Calculated properties

## delafossite CuInO₂ in No. 166
the relaxation of a second structure type (r2SCAN) results
DFT band gap change on transformation to the chalcopyrite structure: -0.68 eV
relative volume change on going to the chalcopyrite phase: 1.1 %